With SCAN, we obtain for the Mo-Pt compound MoPt (P2$_1$/m, no. 11) a density of states within about 0.2 eV of the Fermi level of 0.782 states/eV per atom.
With rev-vdW-DF2, we obtain for the Zn-In compound ZnIn$_2$ (Cmmm, no. 65) a density of states within about 0.2 eV of the Fermi level of 0.427 states/eV per atom.
With LDA (VWN), we obtain for VS$_2$ (vanadium sulfide) (R-3m, no. 166) (-1.6% biaxial strain in the (0001) plane) a density of states within about 0.2 eV of the Fermi level of 0.693 states/eV per atom and a mean Fermi velocity of 3.272 10⁵ m/s.
With HSE06, we obtain for CaCo$_2$Si$_2$ (calcium cobalt silicide) (I4/mmm, no. 139) (+2% uniaxial strain along [110]) a density of states within about 0.2 eV of the Fermi level of 0.223 states/eV per atom, an energy relative to the unstrained cell of 4.668 meV/atom and a uniaxial stress, positive in tension of 5.019 GPa.
With HSE06, we obtain for ZrCoGe$_2$Si$_2$ (R3m, no. 160) (on the lattice of TiCoGe2Si2) a density of states within about 0.2 eV of the Fermi level of 0.200 states/eV per atom.
With AM05, we obtain for Sc$_2$MoSi$_5$ (scandium molybdenum silicide) (I4mm, no. 107) a density of states within about 0.2 eV of the Fermi level of 0.540 states/eV per atom.
Calculations on the Zn-Cu compound Zn$_2$Cu (P4/nmm, no. 129) (-1.2% biaxial strain in the (001) plane) with TPSS yield a density of states within about 0.2 eV of the Fermi level of 0.215 states/eV per atom.
With optPBE-vdW, we obtain for NiCu4 (I4/m) (+1.2% biaxial strain in the (001) plane) a density of states within about 0.2 eV of the Fermi level of 0.439 states/eV per atom, an energy relative to the unstrained cell of 1.222 meV/atom and a mean in-plane stress, positive in tension of 1.357 GPa.
With r2SCAN+D3(BJ), we obtain for Hf$_3$Se$_4$Te$_2$ (P-3m1, no. 164) a density of states within about 0.2 eV of the Fermi level of 0.121 states/eV per atom.
With r²SCAN, we obtain for the Ba-Sr-Mg compound Ba$_2$SrMg (F-43m, no. 216) (remark: doubtful) a density of states within about 0.2 eV of the Fermi level of 0.948 states/eV per atom and a mean Fermi velocity of 2.522 10⁵ m/s.
Calculations on the Ir-Pt-Ni-Al compound Ir$_2$PtNiAl$_2$ (P4mm, no. 99) with AM05 yield a density of states within about 0.2 eV of the Fermi level of 0.758 states/eV per atom.
With AM05, we obtain for the Cs-K-In-Pb compound CsKIn$_2$Pb$_2$ (P4mm, no. 99) (remark: doubtful) a density of states within about 0.2 eV of the Fermi level of 0.161 states/eV per atom.